DFT results

| formula | symmetry | system | method | remark | result |
|---|---|---|---|---|---|
| gaseous ruthenium tetroxide (RuO4) | - | Ru atom (bonded to 4 O), molecule in vacuo | RPBE ΔSCF on r²SCAN+rVV10 geometries | its lab check passed, but lacked some of these elements; its calibration, in a metal, may not carry over; functionals disagree widely; less sure for a transition metal in a compound | Ru 3d5/2 ionization potential (IP, relative to vacuum, aligned to one experimental line) 294.88 eV |
| p(2×2)-reconstructed Si(100) slab (initially adsorbate-free, tilted dimers) with Cl added at a surface density of 5.1 nm⁻² | - | recoil ejection of Cl from the surface, outermost Cl atom with 1 Cl-Si bond to the surface, recoil along the outward surface normal, 1.18 nm² cell, 0 K | r²SCAN+rVV10 on r²SCAN geometries | the same calculation in r2SCAN missed its lab check on differences between elements' cohesive energies | neutral Cl removal energy at frozen geometry 4.18 eV |
| otherwise H-covered 4H-SiC(000-1) with bilayer steps | - | reaction B(CH3)3(g) → B(CH3)2* + CH3* (dissociative adsorption; B(CH3)2 goes to the C atom and CH3 to the Si atom) at an atom of a step's edge and a top atom bonded to it (bare Si and bare C), 2.62 nm² cell | RPBE//r²SCAN+rVV10 | not checked against measurements | adsorption energy before reaction (negative if bound) 0.02 eV; reaction energy ΔE, separated reactants → product -1.59 eV |
| monoclinic HfO2 | P21/c | Pb on Hf's site, net spin 1 μB at charge -1 and 0 μB at charge -2 | DD-r²SCAN | one charge is never the lowest (negative U) | trap level E_t − E_v (-2/-1) 3.53 eV; trap depth E_c − E_t (-2/-1) 3.05 eV |
| melt-quenched amorphous InGaZnO4 (quench rate 3 K/ps) | - | random atom, defect-free | HSE06 ΔSCF on r²SCAN geometries | not checked against measurements; a learned potential made the glass | average O 1s binding energy of the 3 sites bonded to 1 Ga and 3 Zn minus the average for O in the defect-free film 0.11 eV; average O 1s binding energy of the 5 sites bonded to 2 In and 1 Ga minus the average for O in the defect-free film -0.29 eV; avg. ΔBE(O 1s) (4 sites bonded to 2 In + 1 Ga + 1 Zn, vs. mean O BE of the defect-free film) -0.13 eV; average O 1s binding energy of the 3 sites bonded to 3 In and 1 Ga minus the average for O in the defect-free film 0.11 eV; average O 1s binding energy of the 6 sites bonded to 1 In and 2 Ga minus the average for O in the defect-free film 0.20 eV; avg. ΔBE(O 1s) (6 sites bonded to 1 In + 1 Ga + 1 Zn, vs. mean O BE of the defect-free film) -0.15 eV |
| atomic Cl adsorbed on amorphous SiO2 with 4.1 F per nm² | - | areal density of adsorbates: 0.69 nm⁻² | r²SCAN+rVV10 | one small patch, and a learned potential made the glass; the surface is metastable, as it has a lower form | net charge of the adsorbed species by Bader partitioning -0.07 e; vacuum-level change caused by the adsorbate 0.01 eV; absolute net spin population of the adsorbate from Hirshfeld analysis 0.86 μB |
| F⁺ fragment ion production via e⁻ + IF2 → IF + F⁺ + 2e⁻ in the gas phase | - | - | ωB97M-V//ωB97X-D3(BJ) | not checked against measurements | thermochemical threshold E_th(0 K) 19.48 eV |
| Si(001) 2×1 surface with the first layer replaced by Ge, without co-adsorbates | - | reaction SiHCl2* → SiHCl* + Cl* (decomposition of an adsorbed fragment; the group's Cl moves to a surface Ge atom that is three or more bonds from its site, and its Si atom bonds to a surface Ge atom that is two bonds from its site) at the two atoms of one dimer (Ge-SiHCl2 and Ge-H), surface cell area 2.36 nm² | r²SCAN+rVV10 | - | d(Cl–Ge) at the TS (bond formed) 2.40 Å; d(Si–Ge) at the TS (bond formed) 2.84 Å; d(Si–Cl) at the TS (bond cleaved) 2.59 Å; lower bound on the imaginary frequency of the transition state 185 cm-1 |